First-principles data

When Be2(SO4)F2 in I-42m is calculated with r2SCAN, the ρ is 1.90 g/cm³, the E_compound − E_competing phases is 13 meV atom⁻¹ and the cohesion energy is 5.10 eV atom⁻¹.